First-principles data

crystal & system & method & remark & result \\
\hline
gaseous LaH(tBu)2 & name: bis(tert-butyl)hydridolanthanum & binary-encounter-Bethe (BEB) theory on G0W0 levels//ωB97X-D3(BJ) & not checked against measurements & total electron-impact ionization cross section at 50 eV 31.3 Å²; total electron-impact ionization cross section at 70 eV 32.3 Å²; total electron-impact ionization cross section at 100 eV 30.7 Å²; total electron-impact ionization cross section at 200 eV 23.6 Å²; total electron-impact ionization cross section at 500 eV 13.5 Å²; total electron-impact ionization cross section at 1000 eV 8.10 Å² \\
substrate-free ZrO$_2$ film 6 cation layers thick, cut parallel to the (001) plane of the monoclinic P21/c crystal & 2×1 cell, bare, doped with 1 Ta for Zr and 1 N for O per 54 Å² cell, dopants in the second cation layer & PBEsol on r²SCAN+rVV10 geometries & not checked against measurements & solution energy (taking up monoclinic TaON and giving off monoclinic ZrO2) 0.464 eV per Ta; change on doping in the vacuum-level step (face near the dopants minus far face) 0.24 eV \\